Q: What does PBEsol ΔSCF on r2SCAN+rVV10 geometries give for a Ru atom (bonded to 5 C, and to 2 Cu of the surface) of intact adsorbed tricarbonyl(1,3-cyclohexadiene)ruthenium on uncovered (111) face of copper (at a coverage of 1.14/nm²) (remark: not checked against measurements; partly dissociated, with a bond stretched by over 18%; at best metastable, as a reacted form is lower; less sure for a transition metal in a compound)?
A: The core-level Ru 3d5/2 binding-energy shift (relative to Ru bonded to 7 C in gaseous Ru(chd)(CO)3, after adding the adsorbate-free surface's work function) is -2.06 eV.

Q: What does r2SCAN ΔSCF on r2SCAN+rVV10 geometries give for a Ru atom (bonded to 7 C, and to 2 Al and Ru of the surface) of intact adsorbed (2,4-dimethylpentadienyl)(ethylcyclopentadienyl)ruthenium on bare RuAl (110) substrate (at a coverage of 1.00/nm²) (remark: its lab check passed, but had no case like this; partly dissociated, with a bond stretched by over 18%; less sure for a transition metal in a compound)?
A: The ΔBE(Ru 3d5/2) vs. the substrate peak is 1.19 eV, the initial-state term of ΔEB(Ru 3d5/2) relative to the substrate line is 1.33 eV and the ΔBE_final(Ru 3d5/2) vs. substrate peak is -0.14 eV.